We ran HSE06 on tetragonal ordered HgTe0.5S0.5 in P-4m2, #115 (remark: doubtful: it includes the strain energy of another functional's geometry) and found that its mixing energy relative to HgTe and HgS in the F-43m structure is 32.86 meV atom⁻¹.